According to DFT-LDA, a (100)-oriented tetragonal Ag2CuInS4 surface (I-4) (5.6-Å-thick slab) has a conduction band minimum below the vacuum level of 4.64 eV.
At the HISS+SOC level, the (110) surface of CsKSiH6 (F-43m) (8.6 Å film) shows a conduction band minimum below the vacuum level of 1.76 eV.
At the HSE06 hybrid DFT level, a (11-20)-oriented trigonal CsInVCl6 surface (P312) (6.5-Å-thick slab) (remark: not the ground state) shows a conduction band minimum below the vacuum level of 3.49 eV.
At the DFT (PBEsol) level, a (11-20)-oriented rhombohedral Pb3CdSnS5 surface (R3m) (6.1-Å-thick slab) shows a conduction band minimum below the vacuum level of 4.02 eV.
At the DFT-LDA level, a (100)-oriented tetragonal In3Ga2Sb5 surface (I-4m2) (6.7-Å-thick slab) shows a conduction band minimum below the vacuum level of 4.67 eV.
At the r²SCAN+SOC level, a (110)-oriented tetragonal Al2SiTe surface (I-42d) (6.3-Å-thick slab) shows a conduction band minimum below the vacuum level of 4.99 eV.
At the DFT (PBEsol) level, the (010) surface of InGa2P2Sb (Cm) (6.2 Å film) shows a conduction band minimum below the vacuum level of 4.81 eV.
According to DFT-LDA, a (11-20)-oriented trigonal K2CuIrH6 surface (P-3m1) (11.3-Å-thick slab) has a conduction band minimum below the vacuum level of 2.33 eV.
According to SCAN, a (11-20)-oriented trigonal InGaAlAs3 surface (P3m1) (4.1-Å-thick slab) has a conduction band minimum below the vacuum level of 3.59 eV.
According to r2SCAN meta-GGA, the (11-20) surface of YZnAsO (R-3m) (7.8 Å film) has a conduction band minimum below the vacuum level of 2.76 eV.
At the r²SCAN+rVV10 level, a (010)-oriented monoclinic Cd3Zn2Te5 surface (Cm) (6.7-Å-thick slab) shows a conduction band minimum below the vacuum level of 3.54 eV.
According to HISS, a (001)-oriented monoclinic BaLa2SnO6 surface (P21/c) (8.7-Å-thick slab) has a conduction band minimum below the vacuum level of 0.80 eV.
At the DFT (PBEsol) level, a (110)-oriented orthorhombic Rb2PdCl3I surface (Amm2) (8.2-Å-thick slab) shows a conduction band minimum below the vacuum level of 3.87 eV.
According to HSE06 hybrid DFT, a (110)-oriented tetragonal Rb4HfTe4 surface (I-42m) (10.5-Å-thick slab) has a conduction band minimum below the vacuum level of 1.74 eV.
According to r²SCAN+rVV10, a (100)-oriented orthorhombic BaCaCdAs2 surface (Cmc21) (4.4-Å-thick slab) has a conduction band minimum below the vacuum level of 1.74 eV.
At the HSE06 hybrid DFT level, a (110) film of Mg2Sc2MnS6 (about 10 Å thick (on the ordered crystal's own axes), with O for the outermost S) shows a conduction band minimum below the vacuum level of 2.24 eV.